CuPN2 [I-42d], -1.6% uniaxial strain along [001]; WC (remark: doubtful); hole conductivity effective mass (directional harmonic mean) 2.064 mₑ
Sc2SbS [R-3m]; SevenNet-l3i5 (machine-learned potential); cell volume per atom 21.5 Å^3/atom
ordered Cd0.2Zn0.8S0.4Se0.6 [R3m], +2.4% biaxial strain in the (0001) plane; r²SCAN; cell volume per atom 23.3 Å^3/atom
beta-Ga2Se3 [Cc]; WC; calculated minimum direct band gap 1.046 eV [experiment: band gap = 1.98 eV (β, 300 K, electrical)]
TiLiAu [I4mm]; PBEsol (remark: not the ground state); magnetic moment per atom 0.22 μB/atom
intermetallic Sc2Cd [I4/mmm]; MACE-MPA-0 (machine-learned potential); compression modulus 50 GPa
Mg2Y6N (magnesium yttrium nitride) [Fm-3m]; rMS-RPBEl; cell volume per atom 27.4 Å^3/atom
intermetallic MnCoPd2Ni8 [P-1]; HSE06; calculated bandgap energy 0.00 eV
VFeGaC [P63mc]; MACE-MPA-0 (machine-learned potential); second-order elastic constant C44 76.69 GPa; Poisson's ratio (Voigt–Reuss–Hill average) 0.312; longitudinal sound velocity v_l (polycrystalline) 5.902 km/s; speed of sound (shear waves, polycrystal) 3.086 km/s; Debye temperature derived from elastic moduli 457.3 K
MgVO3 [Cmcm], +1.6% biaxial strain in the (100) plane; CAM-B3LYP; maximum atom-resolved spin moment 1.009 μB
InGeTe3 [P-31m], -0.5% biaxial strain in the (0001) plane; N12-SX; calculated minimum direct band gap 1.221 eV
RuTaO4 (ruthenium tantalum oxide) [P2/c]; PBEsol; formation enthalpy -1.96 eV/atom
Sr3Ga3Si2SbO14 [P321]; WC; conduction-band effective mass 0.42 mₑ
K2PbI4 (potassium lead iodide) [Imma]; PET-OMat-S (machine-learned potential); lowest zone-center optical phonon frequency (negative if imaginary) -72.74 cm-1
TaNb6VC4 (tantalum niobium vanadium carbide) [P3m1]; r²SCAN; calculated bandgap energy 0.00 eV
rock-salt TiC [Fm-3m], -1% uniaxial strain along [110]; LDA; electronic density of states near the Fermi level (within about 0.2 eV) 0.153 states/eV per atom; mean carrier speed at the Fermi energy 5.426 10⁵ m/s
SbO2IF8 [P21/c]; r2SCAN+D3(BJ)-ATM; calculated bandgap energy 3.42 eV
LaPtAlGe (lanthanum platinum aluminum germanide) [Cmcm], -2% uniaxial strain along [010]; MACE-MPA-0 (machine-learned potential); cell volume per atom 21.3 Å^3/atom
CsAsCl6 [F-43m]; HSE06; Poisson's ratio (Voigt–Reuss–Hill average) 0.346; longitudinal sound velocity v_l (polycrystalline) 1.653 km/s; speed of sound (shear waves, polycrystal) 0.803 km/s; Debye temperature derived from elastic moduli 80.96 K
SiBi4Se7 [P-3m1]; r2SCAN+rVV10; modulus of rigidity (Hill average) 22.99 GPa; VRH-averaged elastic modulus E 56.95 GPa; second-order elastic constant C11 89.77 GPa; second-order elastic constant C12 23.52 GPa; second-order elastic constant C13 20.69 GPa
Cu2SnTe3 [Imm2], at 2 GPa; WC; electronic density of states near the Fermi level (within about 0.2 eV) 0.129 states/eV per atom
intermetallic MoCr5AlGa [Pmm2], +2.4% biaxial strain in the (001) plane; PBEsol; calculated bandgap energy 0.00 eV
TaC (tantalum carbide) [P-62m], -2% biaxial strain in the (10-10) plane; LAK; calculated bandgap energy 0.00 eV
Cu3Au-type Pd3Sn; PBEsol; spectral reflectance at 589 nm 68.34 %; RI at 589 nm 3.370; optical extinction coefficient at a wavelength of 589 nm 4.845; optical extinction coefficient at a wavelength of 193 nm 1.809
MgAgZn2S4 [Ama2]; PET-OMat-S (machine-learned potential) (remark: without LO-TO splitting); maximum zone-center phonon frequency (no LO-TO splitting) 337 cm-1
PbTiAs2O8 [C2/m]; MGGAC; hole conductivity effective mass (directional harmonic mean) 1.167 mₑ
SrAgFeF6 [P-31c]; PBE+U; cell volume per atom 16.4 Å^3/atom
intermetallic V2Au [C2/m], +0.5% biaxial strain in the (100) plane; r²SCAN; electronic density of states near the Fermi level (within about 0.2 eV) 0.941 states/eV per atom; E_strained − E_unstrained 0.524 meV/atom; mean in-plane stress (negative in compression) 1.188 GPa
BaAg2 [P6/mmm]; PET-OMAD-S (machine-learned potential) (remark: without LO-TO splitting); maximum zone-center phonon frequency (no LO-TO splitting) 133 cm-1
CaFeRhP2 (calcium iron rhodium phosphide) [F222], F222 order; PBEsol (remark: doubtful: it relaxed to a cell whose proportions differ from the given one's by over 8%); electronic density of states near the Fermi level (within about 0.4 eV) 0.528 states/eV per atom; energy difference ΔE with respect to the I-4m2 ordered configuration -26.01 meV/atom
intermetallic Pd4Ag5 [C2/m], -0.75% biaxial strain in the (001) plane; MS0; electronic density of states near the Fermi level (within about 0.2 eV) 0.371 states/eV per atom
TiS2 (titanium sulfide), two-dimensional (2D) nanosheet, +3% biaxial strain in its plane; LDA; IP 5.99 eV